DFT results

1. amorphous InGaZnO4, Zn atom (bonded to 4 O; 3.31 Å from the defect) at an O vacancy (charge 0; the missing O was bonded to 2 In, 1 Ga and 1 Zn; nearest metals In at 2.1 Å, Zn at 2.2 Å, In at 2.3 Å, Ga at 2.4 Å and Zn at 3.3 Å): r²SCAN (remark: such values missed their lab check; a learned potential made the glass) C_Q (e²qQ/h) of ⁶⁷Zn 21.9 MHz, quadrupole asymmetry parameter η 0.76